DFT results

At the AM05 level, tetragonal SrPbTi2O6 (P4/mmm) shows a volume of 12 Å³/atom.
At the DFT (PBEsol) level, Y2Ru3Ni (R-3m) shows a volume of 17 Å³/atom.
At the MACE-MPA-0 (machine-learned potential) level, PbBiFeTiO6 (Imm2) shows a volume of 14 Å³/atom.
According to PET-OMat-S (machine-learned potential), rhombohedral Ta3Ni4 (R-3) has a G_Hill of 51.55 GPa, a Hill-averaged Young's modulus of 142.9 GPa, an elastic stiffness coefficient c11 of 275.1 GPa, an elastic stiffness coefficient c12 of 199.8 GPa, an elastic stiffness coefficient c13 of 152.9 GPa and an elastic stiffness coefficient c33 of 325.4 GPa.
According to PET-OMat-S (machine-learned potential), monoclinic HfTi2O6 (C2) (under +1.5% shear between [010] and [100]) has an elastic strain energy of 0.259 meV per atom and a shear stress σ_s of 0.251 GPa.
According to TPSS, AlW2Mo3 (Pm) (+2% biaxial strain in the (100) plane) has an electronic DOS in a window of about ±0.2 eV centered on the Fermi energy of 0.576 states/eV per atom.
According to DFT (r2SCAN), monoclinic LaLuTa2O8 (P2) has a mean distance between the lanthanum site and the 8 closest atoms of 2.480 Å.
At the BLYP level, orthorhombic MnFePtCo5 (Pmmm) (-2.4% strain applied along the [001] axis) shows an electronic DOS in a window of about ±0.2 eV centered on the Fermi energy of 1.526 states/eV per atom, a spin polarisation in the vicinity of the Fermi level of -0.32 % and a maximum spin magnetic moment on a single atom of 2.473 μ_B.
At the DFT (PBEsol) level, orthorhombic TaNbS5 (Amm2) shows a calculated energy band gap of 0.0 eV.
According to SCAN, GdScTe2 (R-3m) has a Fermi velocity averaged over the Fermi surface of 4.644 10⁵ m/s and a maximum spin magnetic moment on a single atom of 6.979 μ_B.
At the optB88-vdW level, monoclinic BiSbSe3 (P2_1/m) shows a G_Hill of 20.15 GPa, a Hill-averaged Young's modulus of 50.03 GPa and a polycrystalline Poisson's ratio ν (Hill average) of 0.241.
At the PET-OMat-S (machine-learned potential) level, monoclinic SnSi2Ge3 (Cm) (Imm2 configuration) shows a volume of 24 Å³/atom.